Calculated properties

According to band alignment in G0W0 (on r2SCAN's bands), the (110) surface of ZnO in F-43m has an IP (G0W0, most stable surface) of 7.48 eV and an E_vac − E_CBM (G_0W_0) of 4.72 eV. Experimentally, ZnO (P63mc) has an ionisation energy of 7.82 eV (photothreshold). Experimentally, ZnO (hexagonal, P63mc) has an electron affinity of 4.57 eV.